Computed values

antiperovskite Ho3SnC
functional: DFT (PBEsol)
calculated density: 9.42 g/cc
electronic density of states at the Fermi level N(EF): 0.39 per eV per atom